Simulation summary

r2SCAN meta-GGA run on MnCu₅ in Cmmm finished: volume = 12 Å³/atom
OFR2 run on ScZrV₂P₂ in I4mm finished: volume = 15 Å³/atom
DFT-LDA run on Ca₂PBr in R3̄m finished: volume = 25 Å³/atom
DFT (PBEsol) run on WSi in P2₁3 finished: volume = 14 Å³/atom
HSE06 hybrid DFT run on Ga₄AlAs₂Sb₃ in Cm finished: volume = 26 Å³/atom
DFT (PBEsol) run on Nb₂Pt₃ in I4/mmm finished: volume = 16 Å³/atom
DFT (PBEsol) run on Ca₂AgZn₃ in R3̄m finished: volume = 20 Å³/atom
DFT (PBEsol) run on Li₆OTe₂ in P3̄m1 finished: volume = 16 Å³/atom